BaMg2Zn2Ge2 (barium magnesium zinc germanide) (R-3m); PBEsol; density of electronic states g(E) within roughly 0.4 eV on either side of the Fermi level 0.259 states/eV per atom
Sc2Rh4Pt2B (scandium rhodium platinum boride) (I4/mmm); HSE06; density of electronic states g(E) within roughly 0.4 eV on either side of the Fermi level 0.526 states/eV per atom
Ti3Nb3Si4 (Amm2), Hf substituting for Ti (6-fold site), 1 in 9; HSE06; density of electronic states g(E) within roughly 0.4 eV on either side of the Fermi level 0.258 states/eV per atom
VPt4 intermetallic (C2/m), substitutional W on the vanadium site, substitution level 1/6; r²SCAN; density of electronic states g(E) within roughly 0.4 eV on either side of the Fermi level 1.043 states/eV per atom
MoNiAu2 intermetallic (P4mm), neutral Mo-on-Ni antisite, 32-atom supercell; PBEsol (remark: doubtful: the cells may differ in a second way, such as a distortion that only some of them made, so their differences needn't come from the stated change); density of electronic states g(E) within roughly 0.4 eV on either side of the Fermi level 0.670 states/eV per atom
LaY2Ga6 intermetallic (P-31m), neutral vacant Ga site, 27-atom supercell; r²SCAN; density of electronic states g(E) within roughly 0.4 eV on either side of the Fermi level 0.489 states/eV per atom
ordered Sn3AsSe1.5S0.5 (P-1), neutral vacant Se site (site 2 of 2), 36-atom supercell; PBEsol; density of electronic states g(E) within roughly 0.4 eV on either side of the Fermi level 0.347 states/eV per atom
Nb13Rh3 (Amm2); r2SCAN+D3(BJ)-ATM; density of electronic states g(E) within roughly 0.4 eV on either side of the Fermi level 0.788 states/eV per atom
ordered Sn0.6Si0.2Ge0.2 (Imma); SOGGA; density of electronic states g(E) within roughly 0.4 eV on either side of the Fermi level 0.134 states/eV per atom; energy of mixing ΔE_mix (reference states: Sn3Si2 and Sn3Ge2, both in space group Imma) 3.926 meV/atom
LaYBi2 intermetallic (R-3m), substitutional Ge on the Bi site, substitution level 1/14; LDA; density of electronic states g(E) within roughly 0.4 eV on either side of the Fermi level 0.303 states/eV per atom
WRuO4 (tungsten ruthenium oxide) (Cmmm), neutral vacant O site (next to 2 Ru and 1 W), 24-atom supercell; revTPSS; density of electronic states g(E) within roughly 0.4 eV on either side of the Fermi level 0.465 states/eV per atom
Co2AlSi2 (P-3m1), As substituting for Co, 1 in 12; r²SCAN; density of electronic states g(E) within roughly 0.4 eV on either side of the Fermi level 0.259 states/eV per atom